At the PET-OMat-S (machine-learned potential) level, a scandium dopant on a bismuth site (site 2 of 2) in GeBi4Te7 [P-3m1] (1 in 12) (remark: doubtful: it includes the strain energy of another functional's geometry) shows a substitution energy of -2.42 eV.

At the r²SCAN+D3(BJ) level, a scandium dopant on a tungsten site in tetragonal calcium wolframate (1 in 8) shows a substitution energy of 4.93 eV.